Computed values

formula, symmetry, system, theory, remark, result
AuCu2Zn, "I4/mmm, No. 139", -, HSEsol, -, calculated band gap 0.0 eV
ZrWS2Te2, "P3m1, No. 156", on the lattice of TiWS2Te2, vdW-DF2, -, calculated band gap 0.0 eV
tellurium dioxide, "Fdd2, No. 43", +1% uniaxial strain along [010], hybrid DFT (HSE06), -, longest center-to-vertex distance in the O coordination polyhedron 2.121 Å; mean ε_trans -0.351 %
Y2W2O9, P-1, on the lattice of La2W2O9, DFT-PBEsol, -, average distance from each atom to its closest neighbor 1.926 Å; mean distance between the yttrium site and the 9 closest atoms 2.517 Å
lead(IV) sulfide, "Pnnm, No. 58", -, DFT-PBEsol, without LO-TO splitting, highest-frequency Γ mode without LO–TO splitting 485 cm-1
Sr2SbH, "P4/nmm, No. 129", -, HSE12, -, calculated band gap 1.6 eV
Sc2CuAgSe4, "Cm, No. 8", -, DFT-PBEsol, -, average volume per atom 21 Å3/atom
SrSnS3, Pnma, -, PET-OMAD-S (machine-learned potential), -, enthalpy of formation -1.1 eV atom⁻¹
CoNiGeSi, "Pmc21, No. 26", -, r²SCAN+rVV10, -, average DOS within approximately ±0.2 eV of the Fermi level 0.301 states/eV per atom
Mg2STe, "P3m1, No. 156", -, DFT (r2SCAN), -, theoretical density 3.106 g/cm³; average distance from each atom to its closest neighbor 2.540 Å; lattice constant a 4.291 Å; c-axis lattice parameter 6.982 Å; mean distance between the magnesium site and the 4 closest atoms 2.633 Å
Sn3SeTe2, "P-3m1, No. 164", -, DFT-PBEsol, -, enthalpy of formation -0.3 eV atom⁻¹
hexagonal vanadium diboride, -, -, PBEsol+DMFT, -, maximum dynamically screened moment of a d shell in the paramagnetic state 0.129 Bohr magnetons; largest unscreened (instantaneous) d-shell local moment 1.761 Bohr magnetons; quasiparticle mass renormalization 1.184
Ag2CdSiSe2Te2, "C2, No. 5", -, HISS+SOC, -, calculated band gap 1.5 eV
Ca3AuSn2, "P4/mmm, No. 123", -, r²SCAN+SOC, -, average volume per atom 26 Å3/atom
GeCu2O4, "Fddd, No. 70", -1% biaxial strain in the (110) plane, hybrid DFT (HSE06), -, magnetic moment per atom 0.0 μB/atom
Ga2Al2N3P, Cmm2, -, DFT (LDA), -, average volume per atom 13 Å3/atom
Na2ZnSnSeTe3, "Cm, No. 8", -, DFT-PBEsol, doubtful: the gap is so narrow that the bands may be crossed or inverted, calculated band gap 0.0 eV
BaIrF6, R-3m, +1.5% biaxial strain in the (11-20) plane, v2-sregTM, -, calculated band gap 0.0 eV
GeSi5N8, "F-43m, No. 216", -1.6% uniaxial strain along [111], DFT-PBEsol, -, average volume per atom 8 Å3/atom
ZrAuGe2, "P4/nmm, No. 129", on the lattice of ZrCuGe2, DFT-PBEsol, without LO-TO splitting, highest-frequency Γ mode without LO–TO splitting 265 cm-1
YHfP2, "C2/m, No. 12", -, vdW-DF-cx, -, average DOS within approximately ±0.4 eV of the Fermi level 0.348 states/eV per atom
L12 AgCu3, -, -, DFT-PBEsol, -, aggregate compressional wave velocity VP 4.736 km s⁻¹; polycrystalline transverse sound velocity 2.292 km s⁻¹; Debye temperature derived from elastic moduli 328.4 K
MgBe5S2Te4, "P3m1, No. 156", -, PBEsol+D3(BJ), -, average volume per atom 20 Å3/atom
Sn4SSeTe2, R3m, +1.2% biaxial strain in the (11-20) plane, DFT-PBEsol, -, average volume per atom 28 Å3/atom
magnesium selenide, "R3m, No. 160", -, DFT (r2SCAN), without LO-TO splitting, highest-frequency Γ mode without LO–TO splitting 318 cm-1
Ca4Nb2O9, "P63/m, No. 176", -, SevenNet-l3i5+D3(BJ) (machine-learned potential), -, Voigt–Reuss–Hill shear modulus 46.47 GPa; Young's modulus (Voigt–Reuss–Hill average) 121.2 GPa; elastic tensor component C11 203.4 GPa; elastic tensor component C12 105.7 GPa; elastic tensor component C13 59.03 GPa; elastic tensor component C33 124.4 GPa
HfZrV2Ge2, "I4mm, No. 107", -, hybrid DFT (HSE06), -, calculated band gap 0.0 eV
MgZn3Se3Te, "P3m1, No. 156", -0.5% biaxial strain in the (11-20) plane, hybrid DFT (HSE06), -, lowest ω_opt(Γ) (< 0 if imaginary) 39.96 cm-1
Sc3CoAu2, "P4/mmm, No. 123", on the lattice of Sc3CoPd2, hybrid DFT (HSE06), without LO-TO splitting, highest-frequency Γ mode without LO–TO splitting 283 cm-1
Cs2Al2As2S, "C2/m, No. 12", -, DFT-PBEsol, -, polycrystalline transverse sound velocity 2.124 km s⁻¹; Debye temperature derived from elastic moduli 228.6 K
LaIr, "R-3m, No. 166", on the lattice of LaCo, PET-OMat-S (machine-learned potential), -, lowest ω_opt(Γ) (< 0 if imaginary) 74.41 cm-1
V5Pd, "Cmmm, No. 65", at 4.5 GPa, rev-vdW-DF2, -, average DOS within approximately ±0.2 eV of the Fermi level 0.900 states/eV per atom